First-principles data

[GLLB-SC] monoclinic HgBO2 [C2]: theoretical offset of the lowest direct bandgap above the fundamental bandgap with the GLLB-SC functional = 0.14 eV